Calculated properties

a-InGaZnO4 (low density, 5.53 g/cc), Zn atom (bonded to 4 O; 3.30 Å from the defect) at an O vacancy holding two H (charge 0; as two H on metals; the missing O was bonded to 2 In and 2 Zn; nearest metals In at 2.0 Å, Zn at 2.2 Å, In at 2.3 Å, Zn at 2.5 Å and Zn at 3.5 Å) by HSE06 on r²SCAN geometries (remark: such values missed their lab check; a learned potential made the glass) → ⁶⁷Zn quadrupole coupling C_Q (eQV_zz/h) -11.1 MHz
amorphous Ga-Zn oxide (Ga:Zn = 1:2), Zn atom (bonded to 4 O at 1.90 to 2.09 Å), defect-free, quenched sample 2 by r²SCAN with semicore states (remark: such values missed their lab check; a learned potential made the glass) → ⁶⁷Zn quadrupole coupling C_Q (eQV_zz/h) 23.1 MHz